DFT results

Within HSE06 ΔSCF on r²SCAN+rVV10 geometries, a surface Hf atom (bonded to 4 O and 2 F, and to F of the adsorbate; 0.9 Å below the adsorbate-free surface's top heavy atom) beside reacted MoF6 (split into F5Mo (on Hf and O) and F (on Hf)) on fluorinated monoclinic HfO2(001), with 7.6 bridging F per nm² (coverage 0.95 per nm²) (remark: its lab check passed, but had no case like this; one of several forms of this termination; the surface is metastable, as it has a lower form; its calibration, in a metal, may not carry over; other products may be lower; less sure for a transition metal in a compound) is found to have a Hf 4f7/2 BE (vs. E_vac of the adsorbate-free surface, one-point calibration to experiment) of 23.39 eV.